DFT results

ωB97M-V/SMD//B3LYP-D4 run on second TS for breaking the Ge-Ge bond of Ge(GeH3)(OH)2-GeH3 (model cluster for germanium) by HF2⁻ in water, 1 further explicit water, etchant at 1 mol/L, associative path; at this point: Ge-Ge breaks finished: Ge-Ge Wiberg bond order (bond to the leaving group) = 0.08, intrinsic atomic orbital charge on the central Ge = 1.37 e, intrinsic atomic orbital charge on the leaving Ge = -0.38 e